{"compound": "amorphous In-Ga-Zn oxide (In:Ga:Zn = 2:2:1)", "system": "Ga atom (neighbours O at 1.80, 1.90, 1.90, 1.97 and 2.00 Å; nearest metal Ga at 2.87 Å; 2.33 Å from the defect) at interstitial H (charge +1; as a hydroxyl; nearest metals Ga at 2.3 Å, Ga at 2.5 Å, Ga at 2.5 Å, In at 2.6 Å and Zn at 3.0 Å)", "method": "r2SCAN", "remark": "not checked against measurements; a learned potential made the glass; without the cell's charged background, about 0.2 eV higher per unit of positive charge; with the core hole its sign may differ", "initial-state Ga 1s binding-energy shift (relative to its element's mean in the defect-free film) [eV]": 0.08, "initial-state Ga 1s binding-energy shift (relative to the same atom without the defect) [eV]": 0.47}
{"compound": "a-InGaZnO4", "system": "Ga atom (with a share of the trapped electrons; neighbours O at 1.88, 1.91 and 2.15 Å; nearest metal Zn at 2.43 Å; 2.56 Å from the defect) at interstitial H (charge -1; as a hydroxyl; nearest metals In at 2.5 Å, Ga at 2.6 Å, Ga at 2.7 Å, In at 2.8 Å and Ga at 2.9 Å)", "method": "r2SCAN", "remark": "not checked against measurements; a learned potential made the glass; metals trap two of the electrons, and in HSE06 such forms are almost never as stable as charge +1; without the cell's charged background, about 0.2 eV higher per unit of positive charge; with the core hole its sign may differ", "initial-state Ga 1s binding-energy shift (relative to its element's mean in the defect-free film) [eV]": 0.25, "initial-state Ga 1s binding-energy shift (relative to the same atom without the defect) [eV]": 0.31}